Simulation summary

| Crystal | Symmetry | Case | Functional | Result |
|---|---|---|---|---|
| LiAg2PS4 | I-42m, #121 | - | PBEsol | single-crystal elastic constant C13 47.54 GPa; single-crystal elastic constant C33 70.80 GPa; single-crystal elastic constant C44 21.66 GPa; polycrystalline Poisson's ratio ν (Hill average) 0.372; polycrystalline longitudinal sound velocity 4.271 km s⁻¹; speed of sound (shear waves, polycrystal) 1.931 km s⁻¹ |
| Cs2LuScSe4 | R-3m, #166 | - | r2SCAN | single-crystal elastic constant C13 22.82 GPa; single-crystal elastic constant C33 86.11 GPa; single-crystal elastic constant C44 25.19 GPa; polycrystalline Poisson's ratio ν (Hill average) 0.243; polycrystalline longitudinal sound velocity 3.688 km s⁻¹; speed of sound (shear waves, polycrystal) 2.148 km s⁻¹ |
| Ba2CaSb2 | P-3m1, #164 | - | r2SCAN | single-crystal elastic constant C13 17.48 GPa; single-crystal elastic constant C33 47.16 GPa; single-crystal elastic constant C44 15.62 GPa; polycrystalline Poisson's ratio ν (Hill average) 0.362; polycrystalline longitudinal sound velocity 3.002 km s⁻¹; speed of sound (shear waves, polycrystal) 1.395 km s⁻¹ |
| Ti2BiAs | R-3m, #166 | - | HSE06 | single-crystal elastic constant C13 76.51 GPa; single-crystal elastic constant C33 167.9 GPa; single-crystal elastic constant C44 75.06 GPa; polycrystalline Poisson's ratio ν (Hill average) 0.281; polycrystalline longitudinal sound velocity 4.704 km s⁻¹; speed of sound (shear waves, polycrystal) 2.596 km s⁻¹ |
| BaPbO2 | P4/mmm, #123 | - | HSE06 | single-crystal elastic constant C13 54.63 GPa; single-crystal elastic constant C33 156.7 GPa; single-crystal elastic constant C44 38.16 GPa; polycrystalline Poisson's ratio ν (Hill average) 0.296; polycrystalline longitudinal sound velocity 4.158 km s⁻¹; speed of sound (shear waves, polycrystal) 2.239 km s⁻¹ |
| Cd4BeS5 | I-4m2 | - | r2SCAN | single-crystal elastic constant C13 59.08 GPa; single-crystal elastic constant C33 94.37 GPa; single-crystal elastic constant C44 27.31 GPa; polycrystalline Poisson's ratio ν (Hill average) 0.356; polycrystalline longitudinal sound velocity 4.593 km s⁻¹; speed of sound (shear waves, polycrystal) 2.172 km s⁻¹ |
| Nb2Sn | I4/mmm | - | r2SCAN | single-crystal elastic constant C13 109.3 GPa; single-crystal elastic constant C33 289.0 GPa; single-crystal elastic constant C44 89.39 GPa; polycrystalline Poisson's ratio ν (Hill average) 0.279; polycrystalline longitudinal sound velocity 5.577 km s⁻¹; speed of sound (shear waves, polycrystal) 3.087 km s⁻¹ |
| Mn2PtNiN | P4/mmm, #123 | pressurized to 10 GPa | HSE06 | single-crystal elastic constant C13 128.3 GPa; single-crystal elastic constant C33 425.0 GPa; single-crystal elastic constant C44 96.13 GPa; max. atomic spin moment ms 3.645 Bohr magnetons; polycrystalline Poisson's ratio ν (Hill average) 0.281; polycrystalline longitudinal sound velocity 5.881 km s⁻¹ |
| LiPtPd2 | P4/mmm, #123 | - | r2SCAN | single-crystal elastic constant C13 139.1 GPa; single-crystal elastic constant C33 216.1 GPa; single-crystal elastic constant C44 87.07 GPa; polycrystalline Poisson's ratio ν (Hill average) 0.334; polycrystalline longitudinal sound velocity 4.381 km s⁻¹; speed of sound (shear waves, polycrystal) 2.190 km s⁻¹ |
| CoPtNi6 | P-6m2 | - | PBEsol | single-crystal elastic constant C13 152.4 GPa; single-crystal elastic constant C33 396.6 GPa; single-crystal elastic constant C44 62.59 GPa; max. atomic spin moment ms 1.883 Bohr magnetons; polycrystalline Poisson's ratio ν (Hill average) 0.337; polycrystalline longitudinal sound velocity 5.566 km s⁻¹ |
| Al7As4Sb3 | R3 | - | r2SCAN | single-crystal elastic constant C13 32.69 GPa; single-crystal elastic constant C33 133.0 GPa; single-crystal elastic constant C44 34.58 GPa; polycrystalline Poisson's ratio ν (Hill average) 0.253; calculated Vickers hardness (empirical relation) 5.875 GPa; polycrystalline longitudinal sound velocity 5.447 km s⁻¹ |
| Ba3In2O5Se | P4/mmm, #123 | - | PBEsol | single-crystal elastic constant C13 47.94 GPa; single-crystal elastic constant C33 88.37 GPa; single-crystal elastic constant C44 28.56 GPa; polycrystalline Poisson's ratio ν (Hill average) 0.308; polycrystalline longitudinal sound velocity 4.409 km s⁻¹; speed of sound (shear waves, polycrystal) 2.322 km s⁻¹ |